{"compound": "SrPdRuGe2", "space_group": "I-4m2", "method": "LDA (VWN)", "density of states N(E) averaged over approximately E_F ± 0.2 eV [states/eV per atom]": 0.354}
{"compound": "RbAgS3", "space_group": "C2/c", "system": "(001) surface, 10.5 Å film", "method": "LDA", "computed lowest direct bandgap [eV]": 1.620}
{"compound": "Fe3Ga2", "space_group": "R-3m", "method": "GGA-PBEsol", "total magnetic moment per atom [μ_B/atom]": 1.23}
{"compound": "AlAu (100) surface", "space_group": "P4/nmm", "system": "10.6 Å slab", "method": "r2SCAN+SOC", "density of states N(E) averaged over approximately E_F ± 0.2 eV [states/eV per atom]": 0.298}
{"compound": "CrKLiO4 (100) surface", "space_group": "I-4", "system": "8.3 Å slab", "method": "r²SCAN", "electron affinity [eV]": 3.98}
{"compound": "Cu3Ni8", "space_group": "C2/m", "method": "MACE-MPA-0 (machine-learned potential)", "bulk elastic modulus [GPa]": 177}
{"compound": "AuBr3Cs4", "space_group": "Cmmm", "system": "point defect Cs_i×, 32-atom host supercell, chemical potentials taken from the elemental phases", "method": "r2SCAN+D3(BJ)", "formation energy [eV]": 1.34}
{"compound": "AuCMn2 (11-20) surface", "space_group": "R-3m", "system": "8.6 Å slab", "method": "GGA-PBEsol", "electron work function [eV]": 4.39}
{"compound": "Mg3Se2Te", "space_group": "Cc", "system": "point defect Sb_Te, 1 in every 8 substituted", "method": "r²SCAN", "computed widest DOS gap near the Fermi level E_F [eV]": 1.686, "computed gap between the highest occupied and lowest unoccupied levels [eV]": 0.733}
{"compound": "Cu3PtZn4", "space_group": "Pmma", "system": "point defect Ga_Zn (site 2 of 2), 1 in every 16 substituted", "method": "HSE", "energy of substitution [eV]": -0.16}
{"compound": "AlGa4InSb6 (010) surface", "space_group": "Cm", "system": "6.5 Å slab", "method": "r²SCAN", "surface energy σ [J/m^2]": 0.48}
{"compound": "AsFO", "space_group": "Cc", "method": "MN12-SX", "computed widest DOS gap near the Fermi level E_F [eV]": 5.577, "computed gap between the highest occupied and lowest unoccupied levels [eV]": 5.577}
{"compound": "Hf2Se4Te6Zr3", "space_group": "Cm", "method": "rev-vdW-DF2", "remark": "doubtful: it includes the strain energy of another functional's geometry", "E_form [eV atom⁻¹]": -1.07}
{"compound": "MoPt2", "space_group": "Immm", "system": "(001) surface, 4.1 Å film", "method": "LDA", "density of states N(E) averaged over approximately E_F ± 0.2 eV [states/eV per atom]": 1.926}
{"compound": "TaNbC2", "space_group": "P4/nmm", "system": "(100) surface, 9.4 Å film", "method": "HSE", "computed E_g [eV]": 0.00}
{"compound": "Hf5MoSi4", "space_group": "P4/m", "system": "point defect Hf_i×, 30-atom host supercell, chemical potentials taken from the elemental phases", "method": "GGA-PBEsol", "formation energy [eV]": 4.16}
{"compound": "Hf2PtS3Se3", "space_group": "Cm", "system": "two-dimensional crystal, layer count 1", "method": "HSE06+D3", "mean nearest-neighbour distance [Å]": 2.500, "vertical height h between the lowest and highest atoms [Å]": 3.352, "unit cell dimension a [Å]": 3.649, "unit cell dimension b [Å]": 18.32}
{"compound": "GaMg2SnSr2", "space_group": "Pmc21", "method": "LDA", "remark": "doubtful: it includes the strain energy of another functional's geometry", "E_form [eV atom⁻¹]": -0.47}
{"compound": "Ag3Sr5", "space_group": "Fmmm", "system": "point defect La_Sr (4-fold site), 1 in every 20 substituted", "method": "GGA-PBEsol", "density of states N(E) averaged over approximately E_F ± 0.4 eV [states/eV per atom]": 0.765}
{"compound": "Ba2Cu3O4Br2", "space_group": "Fmmm", "system": "Sb substituting for Cu (site 1 of 2), 1 in 9", "method": "GGA-PBEsol", "density of states N(E) averaged over approximately E_F ± 0.4 eV [states/eV per atom]": 0.185, "spin polarisation near the Fermi level [%]": 22.51, "total magnetic moment per cell [Bohr magnetons]": 1.708, "largest atomic spin magnetic moment [Bohr magnetons]": 0.492}
{"compound": "Ni6Sc2Si", "system": "(0001)-oriented slab, thickness t ≈ 11 Å (ordered-cell indices), Fe substitution at the outermost Ni sites", "method": "HISS", "density of states N(E) averaged over approximately E_F ± 0.2 eV [states/eV per atom]": 0.303, "spin polarisation near the Fermi level [%]": -7.05, "largest atomic spin magnetic moment [Bohr magnetons]": 2.943}
{"compound": "MgZr4InC2", "space_group": "P-6m2", "system": "neutral Mg vacancy, 32-atom cell, from the pure elements", "method": "GGA-PBEsol", "formation energy [eV]": 1.79}
{"compound": "Hg2Se3Te2Zn3 (010) surface", "space_group": "Cm", "system": "6.3 Å slab", "method": "r²SCAN", "electron affinity [eV]": 3.95}
{"compound": "Al3CoCu (11-20) surface", "space_group": "R3m", "system": "6.8 Å slab", "method": "GGA-PBEsol", "total magnetic moment per atom [μ_B/atom]": 0.23}
{"compound": "Al4CuInO8", "space_group": "F-43m", "system": "point defect V_Al×, 28 atoms per supercell", "method": "TASK", "total magnetic moment per cell [Bohr magnetons]": 3, "largest atomic spin magnetic moment [Bohr magnetons]": 0.779}
{"compound": "ordered Ta2W0.5Mo2.5", "space_group": "P4/mmm", "method": "MACE-MPA-0 (machine-learned potential)", "V/N [Å3/atom]": 16.7}
{"compound": "CoNi7", "space_group": "Fm-3m", "method": "GGA-PBEsol", "ρ_calc [g/cm^3]": 9.404, "mean nearest-neighbour distance [Å]": 2.448, "unit cell dimension a [Å]": 6.923, "mean Ni–neighbor distance (12 nearest neighbors) [Å]": 2.448, "mean Co–neighbor distance (12 nearest neighbors) [Å]": 2.448}
{"compound": "NaCuZr2F11", "space_group": "P-1", "system": "neutral F vacancy (site 5 of 6), 30-atom cell", "method": "r²SCAN", "computed widest DOS gap near the Fermi level E_F [eV]": 1.813, "computed gap between the highest occupied and lowest unoccupied levels [eV]": 0.000}
{"compound": "alpha-sodium monouranate (100) surface", "system": "5.7 Å slab", "method": "HSE", "computed E_g [eV]": 4.05}
{"compound": "Tl2VCl3F3", "space_group": "Fmm2", "method": "HSE", "computed E_g [eV]": 2.08}
{"compound": "Al5Co5Ga", "space_group": "Imm2", "method": "r²SCAN", "V/N [Å3/atom]": 12.1}
{"compound": "Ag5AuSn2", "space_group": "Amm2", "method": "AM05", "remark": "doubtful: it includes the strain energy of another functional's geometry", "mixing energy relative to Au3Sn and Ag3Sn in the Cmcm structure [meV atom⁻¹]": -17.42}